Computed values

[PBEsol ΔSCF on r2SCAN geometries] a-HfO2/a-SiO2 between TiN(001) electrodes with 1.7 extra O atoms per nm², O atom (bonded to 2 Hf at 2.09 to 2.31 Å, 1 Ti at 2.19 Å and 1 La at 2.34 Å; bonded to the added La; 2.1 Å into the amorphous HfO2 from the electrode's outer plane) at La on Hf's site (2.9 Å into the amorphous HfO2 from the electrode's outer plane) in a stack (remark: atoms' shifts narrowly missed their lab check; one small model of the interface; includes a wider rearrangement of the stack; the shift's zero is unsure by a few tenths of an eV): O 1s core-level shift relative to the mean binding energy 3 to 5.5 Å from the metal in defect-free amorphous HfO2 = -0.68 eV, O 1s binding-energy shift excluding final-state screening, referenced to the average 3 to 5.5 Å from the metal in amorphous HfO2 without the defect = -0.30 eV, O 1s final-state shift relative to the mean line of defect-free amorphous HfO2 between 3 and 5.5 Å from the metal = -0.38 eV
[r2SCAN ΔSCF] amorphous phase of InGaZnO4 (3 K/ps quench), O atom (neighbours Ga at 1.79 Å (which has 3 O), In at 2.14 Å (5 O), In at 2.25 Å (6 O); 1.99 Å from the defect) at an O vacancy (charge +2; the missing O was bonded to 1 In and 2 Ga; nearest metals Ga at 2.2 Å, In at 2.5 Å, Ga at 2.7 Å, Ga at 3.2 Å and In at 3.7 Å) (remark: not checked against measurements; a learned potential made the glass; includes a lasting rearrangement of the glass; without the cell's charged background, about 0.2 eV higher per unit of positive charge): EB(O 1s) − ⟨EB(O 1s, defect-free film)⟩ = 0.41 eV
[HSE06 ΔSCF on r2SCAN geometries] amorphous InGaZnO_x (In/Ga/Zn molar ratio 2/3/1), O atom (neighbours Ga at 1.92 Å (which has 5 O), Ga at 1.94 Å (5 O), Zn at 2.03 Å (4 O), In at 2.43 Å (6 O)), defect-free, quenched sample 1 (remark: not checked against measurements; a learned potential made the glass): EB(O 1s) − ⟨EB(O 1s, defect-free film)⟩ = 0.00 eV
[r2SCAN ΔSCF] sapphire (Al2O3), antimony replacing aluminum, charge -2, atom: O with 3 Al at 1.81 to 1.91 Å, 1 Sb at 2.10 Å and 1 O at 2.30 Å, 2.1 Å from the defect (remark: such values missed their lab check): O 1s core-level shift relative to the perfect crystal = -1.45 eV, initial-state contribution to the O 1s core-level shift relative to the perfect crystal = -0.96 eV, core-hole screening component of the oxygen 1s XPS chemical shift vs. the defect-free crystal = -0.49 eV
[LAK ΔSCF on r2SCAN geometries] amorphous In-Ga-Zn oxide (In:Ga:Zn = 1:1:2), O atom (neighbours Zn at 1.96 Å (which has 3 O), Zn at 2.07 Å (5 O), In at 2.11 Å (5 O), Zn at 2.16 Å (5 O), In at 2.63 Å (6 O); 2.66 Å from the defect) at interstitial H (charge -1; as H on metal; nearest metals Zn at 1.7 Å, Zn at 1.7 Å, Zn at 2.7 Å, In at 2.9 Å and Zn at 3.0 Å) (remark: not checked against measurements; a learned potential made the glass; usually not the lowest form at this charge; without the cell's charged background, about 0.2 eV higher per unit of positive charge): EB(O 1s) − ⟨EB(O 1s, defect-free film)⟩ = -0.25 eV
[PBEsol ΔSCF on r2SCAN geometries] monoclinic ZrO2 in P21/c, tantalum replacing zirconium, charge +1, atom: O with 1 Ta at 1.94 Å and 2 Zr at 2.15 to 2.23 Å, 1.9 Å from the defect (remark: such values missed their lab check): O 1s binding energy shift with respect to the corresponding site in the pristine bulk = 0.60 eV, O 1s binding energy minus its site-averaged value in the defect-free lattice = 0.37 eV
[HSE06 ΔSCF on r2SCAN+rVV10 geometries] aminated (001) surface of monoclinic HfO2 with 3.8 bridging NH2 and 3.8 bridging OH groups per nm², O atom (in ClMoO2; bonded to Mo) of the adsorbed product of the step N-H* + MoO2Cl2 → N-MoO2Cl* + HCl, coverage 0.95 per nm² (remark: not checked against measurements; the surface is metastable, as it has a lower form; the product may have lower forms): O 1s core-electron binding energy shift (ΔCEBE) relative to O bound to Mo in an isolated MoO2Cl2 molecule = -3.15 eV
[HSE06 ΔSCF on r2SCAN+rVV10 geometries] SiO2(101) (α-cristobalite, single SiOH: 4.9 nm⁻²), O atom (in a molecule with no bond to the surface; bonded to H and C; accepting 2 H bonds from O, donating an H bond to O) of intact adsorbed MeOH, coverage 0.61 per nm² (remark: not checked against measurements): O 1s core-level shift (CLS) with respect to O bonded to H and C in gas-phase MeOH = 0.02 eV
[LAK ΔSCF on r2SCAN geometries] amorphous In-Zn-O with In:Zn = 1:2, O atom (of those within 4 Å) whose 1s level changes most at interstitial H (charge -1) (remark: not checked against measurements; a learned potential made the glass; without the cell's charged background, about 0.2 eV higher per unit of positive charge; some sites may ionize in a larger cell; some sites aren't minima in HSE06; some sites include a lasting rearrangement of the glass; most sites probably have a lower form): O 1s BE shift vs. the defect-free film's O mean (average of 8 sites) = -0.10 eV, XPS binding-energy shift of O 1s from the oxygen average in the defect-free film (lowest value among 8 sites) = -0.51 eV, O 1s chemical shift with respect to the average O 1s binding energy in the defect-free film, highest of 8 sites = 0.33 eV
[r2SCAN ΔSCF on r2SCAN+rVV10 geometries] bare Rh(111) slab, O atom (in MoO2; bonded to Mo, and to Rh of the surface) of the adsorbed product of the step MoO2Cl* → MoO2* + Cl* (earlier: MoO2Cl2 dissociates at its bond to Cl), coverage 1.01 per nm² (remark: not checked against measurements; the product may have lower forms): O 1s BE shift (after adding the work function of the surface without adsorbates, reference: O attached to Mo in MoO2Cl2 vapor) = -3.87 eV, initial-state contribution to the O 1s core-level shift relative to O bonded to Mo in gas-phase MoO2Cl2, with the work function of the adsorbate-free surface added = -0.82 eV, O 1s final-state shift (screening part only) vs. Mo-bonded O in MoO2Cl2(g), after adding the adsorbate-free surface work function = -3.05 eV
[PBEsol ΔSCF on r2SCAN+rVV10 geometries] pristine p(2×2)-reconstructed Si(100) with buckled dimers, O atom (bonded to H and C) of intact adsorbed HCOOH, coverage 0.85 per nm² (remark: not checked against measurements; at best metastable, as a reacted form is lower): O 1s BE shift (ref. O bound to H and C in HCOOH gas) = -3.62 eV
[PBEsol ΔSCF on r2SCAN geometries] TiN(001)/a-Al2O3/TiN(001) (+5.2 O/nm²), O atom (bonded to 2 Al at 1.82 to 2.02 Å and 1 Ti at 1.86 Å; bonded to the added Al; 2.0 Å into the amorphous Al2O3 from the electrode's outer plane) at Al on Ti's site (2.0 Å into the amorphous Al2O3 from the electrode's outer plane) in a stack (remark: atoms' shifts narrowly missed their lab check; one small model of the interface; the stack has a lower, rebuilt form; includes a wider rearrangement of the stack; atoms move off their sites; the shift's zero is unsure by a few tenths of an eV): O 1s core-level shift relative to the mean binding energy 3 to 5.5 Å from the metal in defect-free amorphous Al2O3 = -0.44 eV, O 1s binding-energy shift excluding final-state screening, referenced to the average 3 to 5.5 Å from the metal in amorphous Al2O3 without the defect = 0.39 eV, O 1s final-state shift relative to the mean line of defect-free amorphous Al2O3 between 3 and 5.5 Å from the metal = -0.83 eV
[PBEsol ΔSCF on r2SCAN geometries] HfZrO4 in Pc, vacancy of Zr, polar orthorhombic phase, Hf and Zr in alternate (001) planes, charge -4, atom: O with 1 Hf at 1.97 Å and 1 Zr at 1.98 Å, 2.2 Å from the defect (remark: such values missed their lab check): O 1s binding energy shift with respect to the corresponding site in the pristine bulk = -1.38 eV, O 1s binding energy minus its site-averaged value in the defect-free lattice = -1.60 eV
[r2SCAN ΔSCF] a-SiO2 between two Mo(110) contacts (1.8 extra O/nm²), O atom (bonded to 2 Si at 1.62 to 1.72 Å and 1 Mo at 2.42 Å; 2.3 Å into the amorphous SiO2 from the electrode's outer plane) in a stack (remark: atoms' shifts narrowly missed their lab check; one small model of the interface; the stack has a lower, rebuilt form; the shift's zero is unsure by a few tenths of an eV): ΔEB(O 1s) relative to the a-SiO2 average taken 3–5.5 Å from the metal electrode = -0.03 eV
[HSE06 ΔSCF on r2SCAN geometries] amorphous InGaZnO_x (In/Ga/Zn molar ratio 10/1/1), O atom (neighbours In at 2.07 Å (which has 5 O), In at 2.19 Å (5 O), In at 2.29 Å (5 O), In at 2.43 Å (6 O); 3.05 Å from the defect) at an O vacancy holding one H (charge -1; as H on metal; the missing O was bonded to 4 In; nearest metals In at 1.7 Å, In at 1.9 Å, In at 2.2 Å, In at 3.1 Å and In at 3.7 Å) (remark: not checked against measurements; a learned potential made the glass; it may ionize in a larger cell; metals trap two of the electrons, and in HSE06 such forms are almost never as stable as charge +1; without the cell's charged background, about 0.2 eV higher per unit of positive charge): EB(O 1s) − ⟨EB(O 1s, defect-free film)⟩ = 0.13 eV
[r2SCAN ΔSCF on HSE06 geometries] Al2O3-covered GaN(0001), O atom (bonded to 3 Al at 1.77 to 2.08 Å; 3.0 Å from the defect's centre; 3.4 Å into the amorphous Al2O3 from the interface at the Ga face (0001) of GaN) at an O vacancy (charge +2; 0.8 Å into the amorphous Al2O3 from the interface at the Ga face (0001) of GaN) in a stack (remark: atoms' shifts narrowly missed their lab check; one small model of the interface; the glass has partly ordered; includes a wider rearrangement of the stack): ΔEB(O 1s) referenced to the average line position inside the a-Al2O3 layer without the defect = 0.12 eV
[r2SCAN ΔSCF on HSE06 geometries] Hf0.5Zr0.5O2 (orthorhombic, (100) orientation) on Al2O3 (amorphous), O atom (bonded to 1 H at 0.98 Å, 2 Al at 1.86 to 1.97 Å and 1 Zr at 2.69 Å; bonded to the added H; 1.2 Å into the amorphous Al2O3 from the interface) at interstitial H (charge +1; 1.5 Å into the amorphous Al2O3 from the interface) in a stack (remark: atoms' shifts narrowly missed their lab check; one small model of the interface; the alloy is an ordered stand-in; includes this model's interface dipole): core-level O 1s binding-energy shift (relative to the mean line inside the orthorhombic Hf0.5Zr0.5O2 without the defect) = 2.77 eV
[HSE06 ΔSCF] nitrided SiO2 layer on the basal faces of 4H-SiC, O atom (bonded to 2 Si at 1.58 to 1.71 Å with an angle of 131°; 2.6 Å from the defect's centre; 0.9 Å into the amorphous SiO2 from the interface at the Si face (0001) of 4H-SiC) at an O vacancy (charge +2; 0.9 Å into the amorphous SiO2 from the interface at the Si face (0001) of 4H-SiC) in a stack (remark: atoms' shifts narrowly missed their lab check; one small model of the interface): defect-induced shift in the O 1s binding energy of the same atom = 2.19 eV
[HSE06 ΔSCF] nitrided SiO2 on Si(110), O atom (bonded to 2 Si at 1.61 to 1.68 Å with an angle of 148°; 3.4 Å from the defect's centre; 0.5 Å into the amorphous SiO2 from the interface) at a Si dangling bond (backed by three Si, a centre of the Pb family) (charge -1; 0.6 Å into the Si from the interface) in a stack (remark: atoms' shifts narrowly missed their lab check; one small model of the interface): ΔEB(O 1s) referenced to the average line position inside the a-SiO2 layer without the defect = -1.25 eV
[HSE06 ΔSCF on r2SCAN geometries] amorphous InGaZnO_x (In/Ga/Zn molar ratio 3/1/2), O atom (of a hydroxyl; neighbours Ga at 1.92 Å (which has 5 O), Zn at 2.07 Å (4 O), In at 2.52 Å (5 O); H at 0.992 Å; 0.99 Å from the defect) at interstitial H (charge +1; as a hydroxyl; nearest metals Zn at 2.3 Å, Ga at 2.4 Å, Zn at 2.7 Å, In at 2.8 Å and Ga at 2.9 Å) (remark: a learned potential made the glass; without the cell's charged background, about 0.2 eV higher per unit of positive charge): EB(O 1s) − ⟨EB(O 1s, defect-free film)⟩ = 1.50 eV
[r2SCAN ΔSCF on HSE06 geometries] orthorhombic HfO2(100) on amorphous SiO2, O atom (bonded to 2 Si at 1.60 to 1.61 Å with an angle of 151°; 5.5 Å from the defect's centre; 3.6 Å into the amorphous SiO2 from the interface) at interstitial O (charge 0; 6.2 Å into the amorphous SiO2 from the interface) in a stack (remark: atoms' shifts narrowly missed their lab check; one small model of the interface; includes this model's interface dipole): core-level O 1s binding-energy shift (relative to the mean line inside the orthorhombic HfO2 without the defect) = 1.97 eV
[HSE06 ΔSCF on r2SCAN geometries] amorphous InGaZnO_x (In/Ga/Zn molar ratio 1/3/2), O atom (of a hydroxyl; neighbours Zn at 2.01 Å (which has 4 O), Ga at 2.03 Å (4 O); H at 0.984 Å; 0.98 Å from the defect) at interstitial H (charge -1; as a hydroxyl; nearest metals Zn at 2.6 Å, Ga at 2.6 Å, Ga at 2.7 Å, In at 3.3 Å and In at 3.3 Å) (remark: a learned potential made the glass; metals trap two of the electrons, and in HSE06 such forms are almost never as stable as charge +1; without the cell's charged background, about 0.2 eV higher per unit of positive charge): EB(O 1s) − ⟨EB(O 1s, defect-free film)⟩ = 0.92 eV
[PBEsol ΔSCF on r2SCAN+rVV10 geometries] bare Mo(110) slab, O atom (bonded to C and Hf, and to Mo of the surface; one of 3 alike) of intact adsorbed Hf(OMe)4, coverage 0.89 per nm² (remark: not checked against measurements): core-level O 1s binding-energy shift (relative to O bonded to C and Hf in gaseous Hf(OMe)4, after adding the adsorbate-free surface's work function) = -0.57 eV
[r2SCAN ΔSCF] amorphous Ga-Zn oxide (Ga:Zn = 1:2), O atom (neighbours Ga at 1.89 Å (which has 4 O), Ga at 1.90 Å (5 O), Zn at 2.01 Å (4 O), Zn at 2.45 Å (5 O)), defect-free, quenched sample 1 (remark: not checked against measurements; a learned potential made the glass): EB(O 1s) − ⟨EB(O 1s, defect-free film)⟩ = 0.00 eV
[r2SCAN ΔSCF on HSE06 geometries] non-crystalline Al2O3 layer over a non-crystalline SiO2 underlayer, O atom (bonded to 2 Si at 1.58 to 1.62 Å with an angle of 137°; 0.8 Å into the amorphous SiO2 from the interface) in a stack (remark: atoms' shifts narrowly missed their lab check; one small model of the interface; includes this model's interface dipole): ΔEB(O 1s) referenced to the average line position inside the a-Al2O3 layer = 1.66 eV
[PBEsol ΔSCF on HSE06 geometries] Si4O5N2/Si(001), O atom (bonded to 2 Si at 1.62 to 1.63 Å with an angle of 125°; 5.4 Å into the amorphous Si4O5N2 from the interface) in a stack (remark: atoms' shifts narrowly missed their lab check; one small model of the interface): ΔEB(O 1s) referenced to the average line position inside the a-Si4O5N2 layer = -0.08 eV, initial-state O 1s core-level shift with respect to the average line position inside the a-Si4O5N2 = -0.11 eV, screening contribution to the O 1s binding energy shift relative to the average in the amorphous Si4O5N2 interior = 0.03 eV
[HSE06 ΔSCF on r2SCAN geometries] amorphous Ga-Zn-O with Ga:Zn = 1:5, O atom (neighbours Ga at 1.82 Å (which has 4 O), Ga at 1.92 Å (4 O), Zn at 2.08 Å (4 O), Zn at 2.30 Å (3 O); 2.85 Å from the defect) at interstitial H (charge -1; as H on metal; nearest metals Zn at 1.6 Å, Zn at 2.7 Å, Zn at 2.8 Å, Zn at 3.0 Å and Zn at 3.2 Å) (remark: not checked against measurements; a learned potential made the glass; usually not the lowest form at this charge; includes a lasting rearrangement of the glass; without the cell's charged background, about 0.2 eV higher per unit of positive charge): EB(O 1s) − ⟨EB(O 1s, defect-free film)⟩ = 0.79 eV
[HSE06 ΔSCF] amorphous SiO2 on an amorphous InGaZnO4 substrate (structural model 2), O atom (bonded to 1 Si at 1.60 Å and 1 Zn at 1.91 Å with an angle of 124°; 3.2 Å from the defect's centre; 0.1 Å into the amorphous SiO2 from the interface) at an O vacancy with added 2 F (charge 0; 1.5 Å into the amorphous InGaZnO4 from the interface) in a stack (remark: atoms' shifts narrowly missed their lab check; one small model of the interface; includes a wider rearrangement of the stack; includes this model's interface dipole): ΔEB(O 1s) referenced to the average line position inside the a-InGaZnO4 layer without the defect = -0.14 eV
[HSE06 ΔSCF on r2SCAN+rVV10 geometries] a-Si3N4 with 4.3 NH2 sites and 4.3 NH sites per nm² of surface, O atom (bonded to C and Hf, and to Si of the surface) of intact adsorbed Hf(OMe)4, coverage 0.86 per nm² (remark: not checked against measurements; one small patch, and a learned potential made the glass; the surface is metastable, as it has a lower form): O 1s core-electron binding energy shift (ΔCEBE) relative to O bonded to both C and Hf in gas-phase tetramethoxyhafnium = -0.83 eV
[r2SCAN ΔSCF] bixbyite In2O3 in Ia-3, Ag on In's site, charge 0, on the In site with 6 O at 2.13 to 2.23 Å, atom: O with 1 Ag at 2.00 Å and 3 In at 2.22 to 2.25 Å, 2.0 Å from the defect (remark: such values missed their lab check): O 1s core-level shift relative to the perfect crystal = 0.22 eV, initial-state contribution to the O 1s core-level shift relative to the perfect crystal = 0.76 eV, core-hole screening component of the oxygen 1s XPS chemical shift vs. the defect-free crystal = -0.54 eV
[LAK ΔSCF on r2SCAN geometries] amorphous InGaZnO_x (In/Ga/Zn molar ratio 2/1/1), O atom (neighbours Ga at 2.01 Å (which has 5 O), In at 2.03 Å (4 O), In at 2.27 Å (5 O), In at 2.27 Å (5 O); 2.59 Å from the defect) at an O vacancy (charge 0; the missing O was bonded to 4 In; nearest metals In at 1.7 Å, In at 1.9 Å, In at 2.4 Å, In at 2.7 Å and In at 3.6 Å) (remark: not checked against measurements; a learned potential made the glass): EB(O 1s) − ⟨EB(O 1s, defect-free film)⟩ = 0.44 eV
[HSE06 ΔSCF on r2SCAN geometries] sinoite (Si2N2O), complex of an oxygen-on-nitrogen antisite defect and a vacant nitrogen site, charge 0, atom: O with 2 Si at 1.64 to 1.66 Å, part of the defect (remark: such values missed their lab check): O 1s core-level shift relative to the perfect crystal = 0.39 eV